First-principles data

According to HSE06, orthorhombic hafnium zirconium nitride (Hf2ZrN4) (Cmcm) has a theoretical least direct gap of 1.01 eV, a density of 10.03 g/cm³ and an energy above competing phases of 7 meV/atom.
At the HSE06 level, trigonal ordered Mg0.2Zn0.8Te (P3m1) shows a theoretical least direct gap of 2.27 eV and a theoretical band gap with spin-orbit coupling of 1.97 eV.
At the HSE06 level, monoclinic ordered Sn0.5Ge0.5O2 (P2/c) shows a theoretical least direct gap of 3.53 eV and a theoretical band gap with spin-orbit coupling of 3.53 eV.
According to r2SCAN, orthorhombic ordered Sr0.25Ca0.75O (Cmmm) has a theoretical least direct gap of 4.00 eV.
At the HSE06 level, Ba3SrO4 (Amm2) shows a theoretical least direct gap of 3.52 eV.
At the HSE06 level, orthorhombic magnesium indium gallium oxide (MgInGaO4) (Imma) shows a theoretical least direct gap of 3.68 eV.
At the HSEsol level, monoclinic K2SiTe4 (P21/c) shows a theoretical least direct gap of 2.26 eV, a density of 4.05 g/cm³ and an energy above competing phases of -11 meV/atom.
According to HSE06, tetragonal magnesium aluminum telluride (MgAl2Te4) (I-4) has a theoretical least direct gap of 2.98 eV.
According to r2SCAN+U, triclinic copper iron vanadium oxide (CuFe2V3O12) (P-1) has a theoretical least direct gap of 0.88 eV.
At the HSE06 level, triclinic lithium scandium fluoride (Li4ScF7) (P-1) shows a theoretical least direct gap of 9.00 eV.
According to HSE06, monoclinic sodium aluminum hydride (Na3AlH6) (P21/c) has a theoretical least direct gap of 4.00 eV.
At the HSE06 level, rhombohedral copper iron oxide (CuFeO3) (R-3) shows a theoretical least direct gap of 1.61 eV.